Computed values

When the (0001) surface of VSn2 in P6222 (12.1 Å film) is calculated with GGA-PBEsol (remark: doubtful), the density of states within about 0.2 eV of the Fermi level is 0.883 states/eV per atom, the spin polarisation near the Fermi level is 10.05 % and the largest spin moment on one atom is 2.245 μB.
When an Y$_{6}$Zn$_{5}$Al(010) slab in Cmmm (22.5 Å film) is calculated with GGA-PBEsol, the density of states within about 0.2 eV of the Fermi level is 0.917 states/eV per atom.
We ran WC on VSiTe in P4/nmm and found that its density of states within about 0.2 eV of the Fermi level is 0.683 states/eV per atom.
When an AgAl$_{8}$(110) slab in I4/mmm (12.1 Å film) is calculated with r²SCAN (remark: doubtful), the density of states within about 0.2 eV of the Fermi level is 0.350 states/eV per atom.